Calculated properties

Formula & Space group & Case & Method & Remark & Result \\
\hline
Ti2Ni-type Mg2Pd & - & r²SCAN geometry & HSE06 + Boltzmann transport with a constant mean free path & the same calculation in r2SCAN missed its lab check & ordinary Hall coefficient for ωcτ ≪ 1 at 295 K (RH < 0 for electrons) -0.757 ×10⁻¹⁰ m³/C \\
Co2PdTa4Se12 & C2/m & r2SCAN cell and atomic positions, with c > a > b & r²SCAN + Boltzmann transport with a constant mean free path & this method missed its lab check; without dispersion, so weakly bound layers or chains may lie too far apart; its Fermi surface is small, so slight doping could change this greatly; may not be converged; the bands' parts of the mean Hall coefficient nearly cancel, so unequal scattering could change even its sign; so anisotropic that a polycrystal's value can lie far from the mean; numerically unsure, as it hardly conducts in one direction & directional mean of the ordinary Hall coefficient for ωcτ ≪ 1 at 295 K (RH < 0 for electrons) -82.7 ×10⁻¹⁰ m³/C \\